AM05 run on K2CaGe2S4 in C2/m finished: formation energy = -1.14 eV/atom